Relaxed structures from a DFT study of Ru(PF3)5 adsorbed on Ru(0001) precovered with 7.5 H per nm²

They can include metastable forms and reference structures, such as a clean host or a free molecule. Learned potentials proposed many of the starting structures, and made any amorphous part.

A slab (F15H12P5Ru101), relaxed in rev-vdW-DF2 with the first 50 atoms held:
133
Lattice="13.5531 0 0 -6.7765 11.7373 0 0 0 27.5" pbc="T T F"
Ru 0 1.565 6
Ru 2.711 1.565 6
Ru 5.421 1.565 6
Ru 8.132 1.565 6
Ru 10.842 1.565 6
Ru -1.355 3.912 6
Ru 1.355 3.912 6
Ru 4.066 3.912 6
Ru 6.777 3.912 6
Ru 9.487 3.912 6
Ru -2.711 6.26 6
Ru 0 6.26 6
Ru 2.711 6.26 6
Ru 5.421 6.26 6
Ru 8.132 6.26 6
Ru -4.066 8.607 6
Ru -1.355 8.607 6
Ru 1.355 8.607 6
Ru 4.066 8.607 6
Ru 6.776 8.607 6
Ru -5.421 10.955 6
Ru -2.711 10.955 6
Ru 0 10.955 6
Ru 2.711 10.955 6
Ru 5.421 10.955 6
Ru 1.355 0.782 8.138
Ru 4.066 0.782 8.138
Ru 6.777 0.782 8.138
Ru 9.487 0.782 8.138
Ru 12.198 0.782 8.138
Ru 0 3.13 8.138
Ru 2.711 3.13 8.138
Ru 5.421 3.13 8.138
Ru 8.132 3.13 8.138
Ru 10.843 3.13 8.138
Ru -1.355 5.477 8.138
Ru 1.355 5.477 8.138
Ru 4.066 5.477 8.138
Ru 6.777 5.477 8.138
Ru 9.487 5.477 8.138
Ru -2.711 7.825 8.138
Ru 0 7.825 8.138
Ru 2.711 7.825 8.138
Ru 5.421 7.825 8.138
Ru 8.132 7.825 8.138
Ru -4.066 10.172 8.138
Ru -1.355 10.172 8.138
Ru 1.355 10.172 8.138
Ru 4.066 10.172 8.138
Ru 6.777 10.172 8.138
Ru 5.423 1.565 10.245
Ru -0.004 1.562 10.256
Ru 2.713 1.563 10.268
Ru 8.13 1.562 10.274
Ru 10.846 1.561 10.253
Ru -1.352 3.909 10.27
Ru 1.356 3.913 10.267
Ru 4.071 3.909 10.269
Ru 6.775 3.911 10.267
Ru 9.492 3.911 10.27
Ru -2.712 6.259 10.274
Ru 0.005 6.262 10.272
Ru 2.716 6.261 10.254
Ru 5.422 6.257 10.278
Ru 8.134 6.263 10.268
Ru -4.062 8.606 10.261
Ru -1.351 8.607 10.272
Ru 1.357 8.609 10.252
Ru 4.061 8.607 10.274
Ru 6.775 8.605 10.265
Ru -5.421 10.955 10.266
Ru -2.708 10.954 10.276
Ru 0.002 10.961 10.263
Ru 2.711 10.954 10.278
Ru 5.424 10.957 10.261
Ru 4.081 0.803 12.342
Ru 6.76 0.791 12.344
Ru 9.506 0.807 12.349
Ru 2.721 3.136 12.331
Ru 5.422 3.113 12.344
Ru 8.136 3.132 12.332
Ru 10.814 3.112 12.344
Ru 1.377 5.464 12.345
Ru 0.019 7.836 12.349
Ru 6.766 10.161 12.326
Ru 1.358 0.781 12.367
Ru 12.178 0.774 12.351
Ru 0.02 3.117 12.368
Ru 6.8 5.446 12.373
Ru 9.468 5.444 12.373
Ru -1.329 5.465 12.396
Ru 4.041 5.456 12.369
Ru -2.703 7.844 12.398
Ru 2.694 7.813 12.368
Ru 8.117 7.838 12.369
Ru 5.432 7.853 12.373
Ru -4.081 10.185 12.368
Ru -1.332 10.181 12.351
Ru 1.335 10.162 12.371
Ru 4.107 10.19 12.352
H 2.693 0.017 13.435
H 8.114 0.014 13.405
H -0.006 1.551 13.436
H 5.417 4.648 13.423
H 0.027 4.677 13.442
H 10.829 4.661 13.421
H -1.339 7.049 13.422
H 4.027 7.042 13.41
H 6.788 7.072 13.424
H 9.476 7.056 13.406
H -2.714 9.399 13.424
H 2.696 9.385 13.404
F 2.782 2.906 15.388
F 7.697 2.852 15.533
F 7.738 5.245 15.782
F 2.664 5.279 15.778
F 5.242 1.017 15.881
F 5.233 6.966 16.144
P 3.169 3.967 16.506
P 7.242 3.964 16.569
P 5.185 1.679 17.3
F 1.882 3.74 17.399
F 8.499 3.836 17.522
Ru 5.189 3.925 17.472
P 5.195 6.184 17.501
F 3.962 0.886 17.879
F 6.346 0.872 17.982
F 3.989 6.929 18.17
F 6.374 6.919 18.23
P 5.156 3.807 19.71
F 4.049 2.937 20.431
F 6.398 3.215 20.488
F 4.984 5.13 20.562

A slab (F15H12P5Ru101), relaxed in rev-vdW-DF2 with the first 50 atoms held:
133
Lattice="13.5531 0 0 -6.7765 11.7373 0 0 0 27.5" pbc="T T F"
Ru 0 1.565 6
Ru 2.711 1.565 6
Ru 5.421 1.565 6
Ru 8.132 1.565 6
Ru 10.842 1.565 6
Ru -1.355 3.912 6
Ru 1.355 3.912 6
Ru 4.066 3.912 6
Ru 6.777 3.912 6
Ru 9.487 3.912 6
Ru -2.711 6.26 6
Ru 0 6.26 6
Ru 2.711 6.26 6
Ru 5.421 6.26 6
Ru 8.132 6.26 6
Ru -4.066 8.607 6
Ru -1.355 8.607 6
Ru 1.355 8.607 6
Ru 4.066 8.607 6
Ru 6.776 8.607 6
Ru -5.421 10.955 6
Ru -2.711 10.955 6
Ru 0 10.955 6
Ru 2.711 10.955 6
Ru 5.421 10.955 6
Ru 1.355 0.782 8.138
Ru 4.066 0.782 8.138
Ru 6.777 0.782 8.138
Ru 9.487 0.782 8.138
Ru 12.198 0.782 8.138
Ru 0 3.13 8.138
Ru 2.711 3.13 8.138
Ru 5.421 3.13 8.138
Ru 8.132 3.13 8.138
Ru 10.843 3.13 8.138
Ru -1.355 5.477 8.138
Ru 1.355 5.477 8.138
Ru 4.066 5.477 8.138
Ru 6.777 5.477 8.138
Ru 9.487 5.477 8.138
Ru -2.711 7.825 8.138
Ru 0 7.825 8.138
Ru 2.711 7.825 8.138
Ru 5.421 7.825 8.138
Ru 8.132 7.825 8.138
Ru -4.066 10.172 8.138
Ru -1.355 10.172 8.138
Ru 1.355 10.172 8.138
Ru 4.066 10.172 8.138
Ru 6.777 10.172 8.138
Ru -2.71 6.259 10.246
Ru 2.711 6.258 10.247
Ru 0 1.558 10.275
Ru 2.712 1.566 10.272
Ru 5.42 1.563 10.265
Ru 8.132 1.562 10.276
Ru 10.842 1.567 10.258
Ru -1.356 3.912 10.265
Ru 1.357 3.912 10.271
Ru 4.07 3.914 10.259
Ru 6.778 3.909 10.277
Ru 9.489 3.912 10.268
Ru 0.001 6.259 10.268
Ru 5.418 6.258 10.267
Ru 8.135 6.255 10.259
Ru -4.065 8.608 10.273
Ru -1.355 8.61 10.27
Ru 1.358 8.607 10.266
Ru 4.067 8.608 10.267
Ru 6.78 8.604 10.27
Ru -5.423 10.954 10.268
Ru -2.705 10.954 10.266
Ru 0.006 10.958 10.252
Ru 2.713 10.955 10.277
Ru 5.423 10.961 10.262
Ru 4.062 0.779 12.332
Ru 2.732 3.108 12.347
Ru 10.844 3.097 12.327
Ru -0.001 7.839 12.33
Ru 5.434 7.832 12.331
Ru 8.108 7.817 12.347
Ru -1.345 10.171 12.342
Ru 4.09 10.157 12.349
Ru 1.375 0.785 12.374
Ru 6.759 0.777 12.37
Ru 9.519 0.796 12.354
Ru 12.164 0.786 12.35
Ru -0.008 3.138 12.366
Ru 5.392 3.109 12.368
Ru 8.175 3.128 12.376
Ru -1.35 5.477 12.362
Ru 1.355 5.491 12.367
Ru 4.063 5.477 12.364
Ru 6.776 5.514 12.367
Ru 9.489 5.483 12.366
Ru -2.698 7.815 12.367
Ru 2.719 7.824 12.367
Ru -4.045 10.179 12.365
Ru 1.348 10.163 12.366
Ru 6.757 10.161 12.372
H 1.376 2.335 13.426
H 6.76 2.321 13.413
H -0.022 4.71 13.448
H 5.391 4.71 13.422
H 8.164 4.722 13.434
H -2.71 6.255 13.448
H -2.68 9.392 13.436
H 2.707 9.37 13.432
H 8.11 9.386 13.41
H 1.331 11.726 13.409
H 6.752 11.727 13.408
H 2.708 6.266 13.453
F 0.106 7.966 15.286
F 4.548 0.347 15.56
F -4.33 10.931 15.765
F -4.357 7.758 15.897
F -1.557 6.425 16.068
F 0.711 10.88 16.253
P -0.803 7.721 16.569
P -2.994 11.146 16.585
P -3.862 8.184 17.321
F 0.321 6.997 17.416
F 3.25 0.573 17.515
Ru -1.958 9.389 17.52
P -0.066 10.606 17.587
F 8.357 8.807 17.859
F 9.612 6.787 18.027
F 6.639 0.34 18.126
F 1.135 10.088 18.455
P -2.05 9.311 19.756
F -3.394 8.881 20.47
F -1.077 8.358 20.561
F -1.762 10.623 20.592

A slab (F15H12P5Ru101), relaxed in rev-vdW-DF2 with the first 50 atoms held:
133
Lattice="13.5531 0 0 -6.7765 11.7373 0 0 0 27.5" pbc="T T F"
Ru 0 1.565 6
Ru 2.711 1.565 6
Ru 5.421 1.565 6
Ru 8.132 1.565 6
Ru 10.842 1.565 6
Ru -1.355 3.912 6
Ru 1.355 3.912 6
Ru 4.066 3.912 6
Ru 6.777 3.912 6
Ru 9.487 3.912 6
Ru -2.711 6.26 6
Ru 0 6.26 6
Ru 2.711 6.26 6
Ru 5.421 6.26 6
Ru 8.132 6.26 6
Ru -4.066 8.607 6
Ru -1.355 8.607 6
Ru 1.355 8.607 6
Ru 4.066 8.607 6
Ru 6.776 8.607 6
Ru -5.421 10.955 6
Ru -2.711 10.955 6
Ru 0 10.955 6
Ru 2.711 10.955 6
Ru 5.421 10.955 6
Ru 1.355 0.782 8.138
Ru 4.066 0.782 8.138
Ru 6.777 0.782 8.138
Ru 9.487 0.782 8.138
Ru 12.198 0.782 8.138
Ru 0 3.13 8.138
Ru 2.711 3.13 8.138
Ru 5.421 3.13 8.138
Ru 8.132 3.13 8.138
Ru 10.843 3.13 8.138
Ru -1.355 5.477 8.138
Ru 1.355 5.477 8.138
Ru 4.066 5.477 8.138
Ru 6.777 5.477 8.138
Ru 9.487 5.477 8.138
Ru -2.711 7.825 8.138
Ru 0 7.825 8.138
Ru 2.711 7.825 8.138
Ru 5.421 7.825 8.138
Ru 8.132 7.825 8.138
Ru -4.066 10.172 8.138
Ru -1.355 10.172 8.138
Ru 1.355 10.172 8.138
Ru 4.066 10.172 8.138
Ru 6.777 10.172 8.138
Ru -0.006 10.953 10.247
Ru 0.004 1.564 10.271
Ru 2.716 1.567 10.26
Ru 5.423 1.562 10.266
Ru 8.129 1.566 10.258
Ru 10.845 1.565 10.27
Ru -1.352 3.912 10.278
Ru 1.361 3.913 10.261
Ru 4.066 3.909 10.264
Ru 6.779 3.91 10.277
Ru 9.488 3.914 10.267
Ru -2.708 6.26 10.26
Ru 0.006 6.262 10.259
Ru 2.71 6.257 10.261
Ru 5.421 6.259 10.271
Ru 8.128 6.26 10.267
Ru -4.061 8.608 10.256
Ru -1.356 8.606 10.273
Ru 1.352 8.609 10.265
Ru 4.067 8.608 10.271
Ru 6.778 8.605 10.268
Ru -5.42 10.955 10.267
Ru -2.71 10.955 10.269
Ru 2.71 10.958 10.276
Ru 5.426 10.953 10.271
Ru 1.391 0.784 12.346
Ru 4.058 0.776 12.329
Ru 6.782 0.758 12.338
Ru 9.47 0.802 12.348
Ru 2.694 3.122 12.33
Ru -1.332 5.485 12.344
Ru 1.337 5.474 12.326
Ru 8.17 7.842 12.343
Ru -4.067 10.17 12.326
Ru 1.341 10.181 12.341
Ru 12.205 0.803 12.402
Ru 0.038 3.146 12.351
Ru 5.391 3.11 12.372
Ru 8.158 3.095 12.374
Ru 10.844 3.131 12.375
Ru 4.036 5.458 12.368
Ru 6.796 5.483 12.398
Ru 9.504 5.489 12.364
Ru -2.728 7.82 12.353
Ru 0.011 7.809 12.358
Ru 2.675 7.802 12.364
Ru 5.443 7.84 12.399
Ru -1.357 10.196 12.353
Ru 4.044 10.182 12.398
Ru 6.812 10.167 12.373
H 0.045 0.001 13.416
H 10.825 0.019 13.423
H 6.766 2.292 13.413
H -1.34 2.355 13.43
H -2.699 4.73 13.423
H 5.381 4.67 13.415
H 8.15 4.695 13.419
H 4.031 7.018 13.403
H 6.795 7.054 13.426
H -1.366 8.614 13.403
H 2.657 9.382 13.419
H 5.439 9.387 13.427
F 9.021 7.789 15.613
F -4.506 10.198 15.567
F 4.053 7.912 16.036
F 4.143 10.315 15.98
F 6.485 6.091 16.176
F -0.15 0.313 16.275
P -4.886 9.015 16.554
P 4.623 9.113 16.891
F -3.523 9.02 17.359
P 6.665 6.79 17.567
P 6.779 11.297 17.64
Ru 6.727 9.045 17.669
F 3.428 9.186 17.926
F 7.908 5.983 18.077
F 1.288 0.288 18.168
F 5.54 6.034 18.357
F 12.474 0.345 18.464
P 6.909 9.018 19.903
F -5.522 9.883 20.607
F 7.183 7.651 20.65
F 5.703 9.509 20.802

A slab (F15H12P5Ru101), relaxed in rev-vdW-DF2 with the first 50 atoms held:
133
Lattice="13.5531 0 0 -6.7765 11.7373 0 0 0 27.5" pbc="T T F"
Ru 0 1.565 6
Ru 2.711 1.565 6
Ru 5.421 1.565 6
Ru 8.132 1.565 6
Ru 10.842 1.565 6
Ru -1.355 3.912 6
Ru 1.355 3.912 6
Ru 4.066 3.912 6
Ru 6.777 3.912 6
Ru 9.487 3.912 6
Ru -2.711 6.26 6
Ru 0 6.26 6
Ru 2.711 6.26 6
Ru 5.421 6.26 6
Ru 8.132 6.26 6
Ru -4.066 8.607 6
Ru -1.355 8.607 6
Ru 1.355 8.607 6
Ru 4.066 8.607 6
Ru 6.776 8.607 6
Ru -5.421 10.955 6
Ru -2.711 10.955 6
Ru 0 10.955 6
Ru 2.711 10.955 6
Ru 5.421 10.955 6
Ru 1.355 0.782 8.138
Ru 4.066 0.782 8.138
Ru 6.777 0.782 8.138
Ru 9.487 0.782 8.138
Ru 12.198 0.782 8.138
Ru 0 3.13 8.138
Ru 2.711 3.13 8.138
Ru 5.421 3.13 8.138
Ru 8.132 3.13 8.138
Ru 10.843 3.13 8.138
Ru -1.355 5.477 8.138
Ru 1.355 5.477 8.138
Ru 4.066 5.477 8.138
Ru 6.777 5.477 8.138
Ru 9.487 5.477 8.138
Ru -2.711 7.825 8.138
Ru 0 7.825 8.138
Ru 2.711 7.825 8.138
Ru 5.421 7.825 8.138
Ru 8.132 7.825 8.138
Ru -4.066 10.172 8.138
Ru -1.355 10.172 8.138
Ru 1.355 10.172 8.138
Ru 4.066 10.172 8.138
Ru 6.777 10.172 8.138
Ru 4.067 8.605 10.247
Ru 0 1.569 10.268
Ru 2.709 1.562 10.267
Ru 5.426 1.565 10.265
Ru 8.137 1.567 10.253
Ru 10.843 1.564 10.277
Ru -1.356 3.911 10.267
Ru 1.36 3.908 10.266
Ru 4.07 3.914 10.27
Ru 6.775 3.911 10.262
Ru 9.483 3.913 10.274
Ru -2.707 6.262 10.261
Ru -0.001 6.259 10.266
Ru 2.712 6.259 10.273
Ru 5.426 6.264 10.259
Ru 8.134 6.258 10.276
Ru -4.062 8.604 10.254
Ru -1.362 8.604 10.257
Ru 1.356 8.606 10.267
Ru 6.776 8.606 10.27
Ru -5.417 10.952 10.272
Ru -2.709 10.954 10.274
Ru 0 10.957 10.269
Ru 2.713 10.954 10.265
Ru 5.423 10.956 10.263
Ru 6.785 0.779 12.342
Ru 5.419 3.127 12.331
Ru -1.365 5.464 12.328
Ru 4.088 5.456 12.346
Ru 8.144 7.848 12.346
Ru -4.088 10.151 12.346
Ru 1.353 10.186 12.329
Ru 6.791 10.181 12.331
Ru 12.222 0.747 12.372
Ru 1.349 0.76 12.374
Ru 4.086 0.79 12.366
Ru 9.462 0.761 12.365
Ru -0.012 3.145 12.372
Ru 2.734 3.133 12.371
Ru 8.119 3.121 12.368
Ru 10.852 3.159 12.373
Ru 1.343 5.486 12.367
Ru 6.765 5.468 12.368
Ru 9.528 5.495 12.353
Ru -2.732 7.817 12.352
Ru 0.006 7.824 12.365
Ru 2.711 7.838 12.366
Ru 5.42 7.827 12.367
Ru -1.34 10.162 12.37
Ru 4.069 10.172 12.365
H 5.448 0.008 13.438
H 1.36 2.349 13.404
H 9.447 2.342 13.412
H -1.342 2.371 13.422
H 2.733 4.682 13.423
H 8.116 4.686 13.409
H 6.762 7.05 13.422
H 1.334 7.055 13.449
H -1.372 8.591 13.429
H -4.082 11.724 13.412
H 4.062 11.696 13.437
H 4.063 8.614 13.452
F 1.49 10.413 15.324
F 5.883 2.774 15.533
F 3.792 1.608 15.768
F -3.004 10.197 15.948
F -0.201 8.886 16.072
F 8.819 1.623 16.221
P 5.131 1.844 16.576
P 0.56 10.17 16.592
P -2.492 10.628 17.364
Ru 6.183 0.109 17.531
F 4.597 3.019 17.492
F 1.661 9.427 17.452
P 8.07 1.335 17.568
F -3.822 11.243 17.922
F 8.001 2.803 18.118
F -2.551 9.232 18.074
F 9.291 0.817 18.407
P 6.108 0.067 19.77
F -1.953 11.239 20.499
F 6.246 1.419 20.579
F 0.413 10.988 20.585

A slab (F15H12P5Ru101), relaxed in rev-vdW-DF2 with the first 50 atoms held:
133
Lattice="13.5531 0 0 -6.7765 11.7373 0 0 0 27.5" pbc="T T F"
Ru 0 1.565 6
Ru 2.711 1.565 6
Ru 5.421 1.565 6
Ru 8.132 1.565 6
Ru 10.842 1.565 6
Ru -1.355 3.912 6
Ru 1.355 3.912 6
Ru 4.066 3.912 6
Ru 6.777 3.912 6
Ru 9.487 3.912 6
Ru -2.711 6.26 6
Ru 0 6.26 6
Ru 2.711 6.26 6
Ru 5.421 6.26 6
Ru 8.132 6.26 6
Ru -4.066 8.607 6
Ru -1.355 8.607 6
Ru 1.355 8.607 6
Ru 4.066 8.607 6
Ru 6.776 8.607 6
Ru -5.421 10.955 6
Ru -2.711 10.955 6
Ru 0 10.955 6
Ru 2.711 10.955 6
Ru 5.421 10.955 6
Ru 1.355 0.782 8.138
Ru 4.066 0.782 8.138
Ru 6.777 0.782 8.138
Ru 9.487 0.782 8.138
Ru 12.198 0.782 8.138
Ru 0 3.13 8.138
Ru 2.711 3.13 8.138
Ru 5.421 3.13 8.138
Ru 8.132 3.13 8.138
Ru 10.843 3.13 8.138
Ru -1.355 5.477 8.138
Ru 1.355 5.477 8.138
Ru 4.066 5.477 8.138
Ru 6.777 5.477 8.138
Ru 9.487 5.477 8.138
Ru -2.711 7.825 8.138
Ru 0 7.825 8.138
Ru 2.711 7.825 8.138
Ru 5.421 7.825 8.138
Ru 8.132 7.825 8.138
Ru -4.066 10.172 8.138
Ru -1.355 10.172 8.138
Ru 1.355 10.172 8.138
Ru 4.066 10.172 8.138
Ru 6.777 10.172 8.138
Ru 1.356 3.914 10.245
Ru 0.001 1.566 10.262
Ru 2.709 1.567 10.279
Ru 5.425 1.565 10.27
Ru 8.128 1.565 10.261
Ru 10.845 1.563 10.273
Ru -1.355 3.912 10.279
Ru 4.063 3.907 10.264
Ru 6.783 3.913 10.27
Ru 9.491 3.911 10.262
Ru -2.706 6.263 10.269
Ru 0.007 6.258 10.261
Ru 2.71 6.258 10.28
Ru 5.42 6.261 10.266
Ru 8.129 6.256 10.265
Ru -4.063 8.601 10.269
Ru -1.356 8.614 10.261
Ru 1.355 8.607 10.275
Ru 4.068 8.601 10.26
Ru 6.779 8.614 10.258
Ru -0.001 10.947 10.266
Ru -5.425 10.956 10.277
Ru -2.712 10.958 10.257
Ru 2.715 10.958 10.268
Ru 5.414 10.951 10.261
Ru 6.793 0.761 12.348
Ru 9.468 0.784 12.349
Ru 0.028 3.134 12.346
Ru 2.69 3.153 12.346
Ru 1.342 5.448 12.348
Ru 4.09 5.464 12.347
Ru 6.752 5.489 12.348
Ru 5.438 7.821 12.344
Ru -1.365 10.18 12.345
Ru 1.365 10.191 12.35
Ru 4.053 10.161 12.345
Ru 6.757 10.173 12.346
Ru 1.341 0.788 12.352
Ru 4.07 0.772 12.369
Ru 12.22 0.766 12.369
Ru 5.413 3.139 12.369
Ru 8.139 3.106 12.37
Ru 10.849 3.124 12.372
Ru -1.333 5.486 12.352
Ru 9.49 5.483 12.398
Ru -2.684 7.835 12.351
Ru -0.021 7.814 12.371
Ru 2.724 7.833 12.371
Ru 8.115 7.829 12.367
Ru -4.056 10.174 12.369
H -1.321 2.328 13.416
H 6.792 2.331 13.42
H 4.056 2.38 13.415
H -2.714 4.701 13.424
H 8.143 4.693 13.41
H -4.067 7.044 13.415
H 1.334 7.027 13.406
H 4.094 7.068 13.424
H -0.015 9.398 13.413
H 8.113 9.38 13.416
H -4.041 11.72 13.432
H 4.069 11.725 13.409
F 3.887 5 15.649
F 6.293 4.932 15.714
F 3.862 9.848 15.675
F 6.266 9.955 15.749
F 8.034 7.433 16.005
F 2.082 7.413 16.26
P 5.078 5.404 16.614
P 5.056 9.453 16.639
P 7.371 7.436 17.424
F 5.011 4.109 17.523
P 2.866 7.413 17.617
Ru 5.118 7.423 17.585
F 4.964 10.735 17.563
F 8.175 6.252 18.063
F 8.161 8.637 18.051
F 2.13 6.215 18.314
F 2.119 8.6 18.32
P 5.197 7.407 19.826
F 4.586 6.188 20.627
F 6.598 7.465 20.56
F 4.475 8.55 20.646
